Q: What does GGA-PBEsol give for ordered Cd0.5Zn0.5S (space group P3m1)?
A: The harmonic average of the effective mass of holes over crystal directions is 0.384 m_e.

Task: estimate the LDA result for ordered Al1.5Ga0.5O3 (space group R3).
Answer: harmonic average of the effective mass of holes over crystal directions 1.880 m_e

Task: estimate the mBJ result for Ta3NbN4O4 (space group Cm) ((001)-plane biaxial strain: +3%) (remark: doubtful).
Answer: harmonic average of the effective mass of holes over crystal directions 1.532 m_e

Task: estimate the GGA-PBE result for InGaAl2O6 (space group R3) ((0001)-plane biaxial strain: -0.8%) (remark: doubtful).
Answer: harmonic average of the effective mass of holes over crystal directions 2.071 m_e

Q: What does GGA-PBEsol give for BaSrZr2O6 (space group P4/mmm) ((001)-plane biaxial strain: -1.5%) (remark: doubtful)?
A: The harmonic average of the effective mass of holes over crystal directions is 1.218 m_e.

Task: estimate the GGA-PBE result for TaNbO5 (space group Cm) ((001)-plane biaxial strain: -1.5%).
Answer: harmonic average of the effective mass of holes over crystal directions 1.308 m_e, elastic strain energy 4.366 meV per atom and mean in-plane stress σ_∥ (positive = tensile) -2.429 GPa

Q: What does GGA-PBEsol give for Pb2HfTiS6 (space group Amm2)?
A: The harmonic average of the effective mass of holes over crystal directions is 0.597 m_e.

Task: estimate the GGA-PBE result for Ca4ZnO5 (space group I4/mmm) (+0.8% uniaxial deformation along [001]) (remark: doubtful).
Answer: harmonic average of the effective mass of holes over crystal directions 1.102 m_e

Task: estimate the r²SCAN+rVV10 result for LiSbS3 (space group R3c).
Answer: harmonic average of the effective mass of holes over crystal directions 0.795 m_e

Q: What does mBJ give for Ba2TiSnO6 (space group Fm-3m) (remark: doubtful)?
A: The harmonic average of the effective mass of holes over crystal directions is 1.285 m_e.

Q: What does r²SCAN give for Ga2AlBN4 (space group Cm) (P = 3 GPa) (remark: doubtful)?
A: The harmonic average of the effective mass of holes over crystal directions is 0.753 m_e.

Q: What does GLLB-SC give for alpha-Ga4GeO8 (space group C2/m) (+6.75% shear strain between [010] and [001])?
A: The harmonic average of the effective mass of holes over crystal directions is 3.640 m_e.

Task: estimate the rSCAN result for Y3Al2BN6 (space group P3m1).
Answer: harmonic average of the effective mass of holes over crystal directions 2.090 m_e

Q: What does GGA-PBEsol give for ScCu2InO4 (space group C2/m) (remark: doubtful)?
A: The harmonic average of the effective mass of holes over crystal directions is 3.767 m_e.

Q: What does SCAN give for GaAsP2S6 (space group P2_1)?
A: The harmonic average of the effective mass of holes over crystal directions is 0.685 m_e.

Task: estimate the r²SCAN+D3(BJ) result for InGaSSe (space group R3m) (+1.5% uniaxial deformation along [11-20]).
Answer: harmonic average of the effective mass of holes over crystal directions 0.315 m_e, elastic strain energy 1.376 meV per atom and uniaxial stress (+ tensile, − compressive) 1.174 GPa

Q: What does r²SCAN give for TiSi2O6 (space group C2) (-1% uniaxial deformation along [010])?
A: The harmonic average of the effective mass of holes over crystal directions is 2.773 m_e, the elastic strain energy is 0.451 meV per atom and the uniaxial stress (+ tensile, − compressive) is -0.540 GPa.

Q: What does GLLB-SC give for BAs (space group P-6m2)?
A: The harmonic average of the effective mass of holes over crystal directions is 0.322 m_e.

Task: estimate the SCAN result for delafossite CuGaO2 (space group R-3m) (remark: doubtful).
Answer: harmonic average of the effective mass of holes over crystal directions 1.560 m_e

Q: What does GLLB-SC give for LiBiSeTe (space group Pmn21) (+3% uniaxial strain along [001]) (remark: doubtful)?
A: The harmonic average of the effective mass of holes over crystal directions is 0.791 m_e.

Task: estimate the r²SCAN result for WSe3 (space group P-42_1m).
Answer: harmonic average of the effective mass of holes over crystal directions 1.473 m_e

Task: estimate the LDA result for Ga2AlSb3 (space group P3m1).
Answer: harmonic average of the effective mass of holes over crystal directions 0.066 m_e

Q: What does PBE+D3(BJ) give for Sb4Se3Te3 (space group Pm) (remark: doubtful: the gap is so narrow that the bands may be inverted)?
A: The harmonic average of the effective mass of holes over crystal directions is 0.535 m_e.

Task: estimate the PBE+D3(BJ) result for Tl2Al2SSe3 (space group P3m1) (-2.4% uniaxial deformation along [1-100]) (remark: doubtful).
Answer: harmonic average of the effective mass of holes over crystal directions 0.387 m_e